bare Si(001)-2×1 surface, reaction BH3(g) → BH2* + H* (dissociative adsorption; BH2 goes to the Sb atom and H to the Si atom) at the two atoms of one dimer (bare Si and bare Sb), A = 2.36 nm² per surface cell
functional: RPBE//r2SCAN+rVV10
remark: r2SCAN+rVV10 missed its lab check on barriers; a higher saddle may lie on the way; the adsorbed state is at another site
activation barrier (from the adsorbed state): 1.44 eV

α-cristobalite SiO2(101) surface with a single-silanol density of 4.9 nm⁻², reaction O-Mg(C5H5)* + H2O → O-Mg(OH)* + CpH (co-reactant's ligand exchange; following O-H* + MgCp2 → O-Mg(C5H5)* + CpH; the grafted Mg is bonded to one O and one OH of the surface), A = 1.63 nm² per surface cell
functional: HSE06-D3(BJ)//r2SCAN+rVV10
remark: r2SCAN+rVV10 missed its lab check on barriers
activation barrier (from the adsorbed state): 0.73 eV
transition-state energy (relative to the separated reactants): -0.22 eV
reverse barrier (from the adsorbed products): 0.48 eV
overall barrier (largest rise from any state to a later one, desorption included): 0.93 eV

H/Si(001)-(2×1), H-covered everywhere but the reaction site, reaction SiHCl3(g) → SiHCl2* + Cl* (dissociative adsorption) at the two atoms of one dimer (bare Si and bare Si), A = 2.36 nm² per surface cell
functional: RPBE//r2SCAN+rVV10
remark: r2SCAN+rVV10 missed its lab check on barriers
activation barrier (from the adsorbed state): 0.27 eV
transition-state energy (relative to the separated reactants): 0.43 eV
reverse barrier: 1.94 eV
overall barrier (largest rise from any state to a later one): 0.43 eV

hydroxylated rutile SnO2(110) with 4.7 on-top OH and 4.7 bridging OH per square nanometre, reaction O-H* + Sn(NMe2)4 → O-Sn(NMe2)3* + HNMe2 (first ligand exchange), A = 1.29 nm² per surface cell
functional: HSE06-D3(BJ)//r2SCAN+rVV10
remark: r2SCAN+rVV10 missed its lab check on barriers; a barrierless path may exist; sensitive to the slab's thickness
activation barrier (from the adsorbed state): 0.11 eV
transition-state energy (relative to the separated reactants): -1.02 eV

H-covered Si(001)-2×1, with its top layer of Ge, reaction H* + H* → H2(g) (recombinative desorption) at neighbouring atoms of two dimers in one row (Ge-H and Ge-H), 2.36 nm² cell
functional: r2SCAN+rVV10
remark: this method missed its lab check on barriers
activation barrier: 1.70 eV
reverse barrier (from the adsorbed products): 0.02 eV
overall barrier (largest rise from any state to a later one, desorption included): 1.73 eV

β-Si3N4(0001) with 6.0 NH2 and 6.0 NH per nm², etch step (*N)SiF3 + HCOOH(g) → *NH + SiF3(OCHO)(g) (HCOOH breaking the last Si-N back bond; once the site has reacted with 2 HF), 1.50 nm² cell
functional: rev-vdW-DF2//r2SCAN+rVV10
remark: r2SCAN+rVV10 missed its lab check on barriers
activation barrier (from the adsorbed state): 0.79 eV
transition-state energy (relative to the separated reactants): 0.13 eV
reverse barrier (from an intermediate): 1.08 eV
overall barrier (largest rise from any state to a later one, desorption included): 0.83 eV

hydroxylated α-Al2O3(0001) with 15.3 bridging OH/nm², reaction O-MoF5* + H2O → O-MoF4(OH)* + HF (co-reactant's ligand exchange; following O-H* + MoF6 → O-MoF5* + HF; the grafted Mo is bonded to one O of the surface), A = 1.37 nm² per surface cell
functional: rev-vdW-DF2//r2SCAN+rVV10
remark: r2SCAN+rVV10 missed its lab check on barriers; the saddle may be that of another motion
activation barrier (from the adsorbed state): 0.75 eV
transition-state energy (relative to the separated reactants): 0.08 eV
reverse barrier (from the adsorbed products): 0.70 eV

amorphous HfO2 surface with an OH density of 6.7 nm⁻², reaction O-H* + Si(nPr)(OMe)3 → O-Si(nPr)(OMe)2* + MeOH (Si(nPr)(OMe)3 = trimethoxy(propyl)silane), A = 1.19 nm² per cell
functional: ωB97M-V//r2SCAN+rVV10
remark: r2SCAN+rVV10 missed its lab check on barriers; one patch of a glass that a learned potential made
activation barrier (from the adsorbed state): 1.00 eV
transition-state energy (relative to the separated reactants): -0.67 eV